compound & symmetry & functional & result \\
\hline
NiSe2Br & C2/m & r²SCAN+rVV10 & unscreened plasma energy of free electrons 2.07 eV; least unscreened plasma energy over polarisations 0.71 eV; lowest plasmon 20.35 eV; sunlight absorbed by an opaque piece 53 %; daylight through a 10 nm film 37 %; width of hyperbolic range 0.13 eV \\
orthorhombic Co₁₄NiPd & No. 38 & r2SCAN & states at the Fermi level 0.82 per eV per atom \\
HfZr2Sn4Sb2 & C2 & HSE06 & theoretical band gap with spin-orbit coupling 0.00 eV \\
monoclinic La₃Mg₃Ru₂ & No. 12 & r2SCAN & formation energy -0.20 eV per atom \\